| compound | symmetry | method | remark | mixing energy relative to Sc2LiGa2 and Sc2LiAl2 in the P4/mbm structure [meV/atom] |
|---|---|---|---|---|
| Sc4Li2AlGa3 | Amm2, orthorhombic | WC | doubtful: it includes the strain energy of another functional's geometry | 1.164 |